crystal, symmetry, system, theory, remark, result
monoclinic V3Se4, "C2/m, monoclinic", -, GGA-PBEsol, not the ground state, density of states within about 0.2 eV of the Fermi level 0.536 states/eV per atom; spin polarisation near the Fermi level 9.54 %; largest spin moment on one atom 1.615 μB
MgLaPtGe2, I-4m2, "neutral La-on-Mg antisite, 25-atom cell", HSE, -, density of states within about 0.4 eV of the Fermi level 0.221 states/eV per atom
trigonal Ta5CdS12, "P31m, trigonal", middle pair, MACE-MPA-0 (machine-learned potential), doubtful: it includes the strain energy of another functional's geometry, interaction energy of the pair (negative for attraction) 0.026 eV
tetragonal GdV2O4, "I41/amd, tetragonal", -, HSE, not the ground state, density of states within about 0.4 eV of the Fermi level 0.135 states/eV per atom; spin polarisation near the Fermi level 100 %; largest spin moment on one atom 6.929 μB
RuRhAlSi, F-43m, "(110) surface, 4.2 Å film", r²SCAN+D3(BJ), doubtful, density of states within about 0.2 eV of the Fermi level 0.627 states/eV per atom
tetragonal CrPd4 (001), "I4/m, tetragonal", 3.9 Å film, MS1, not the ground state, density of states within about 0.2 eV of the Fermi level 1.115 states/eV per atom; spin polarisation near the Fermi level 60.35 %; largest spin moment on one atom 3.539 μB
Nb2W5C7, P-6m2, -, r²SCAN, -, density of states within about 0.4 eV of the Fermi level 0.334 states/eV per atom
tetragonal AuAg5Te8, "I-4, tetragonal", "neutral Ag self-interstitial, 28-atom cell, from the pure elements", MACE-MPA-0 (machine-learned potential), -, defect formation energy -0.04 eV
Pd2CuAl4, P4/mmm, "Ge substituting for Al, 1 in 16", r²SCAN, -, density of states within about 0.4 eV of the Fermi level 0.275 states/eV per atom
C15 TaCr2, -, "Re-on-Ta substitution, 1 in 8", HSE, doubtful: it includes the strain energy of another functional's geometry, substitution energy 0.90 eV
Ta3FeIr4, Cmmm, -, PBEsol+DMFT, -, largest lasting moment of a d shell in the paramagnet 1.649 μB; largest instantaneous moment of a d shell 2.222 μB
orthorhombic ordered BaS0.2Se0.8, "Immm, orthorhombic", -, GGA-PBEsol, -, transverse speed of sound in a polycrystal 2.164 km/s; elastic Debye temperature 220.2 K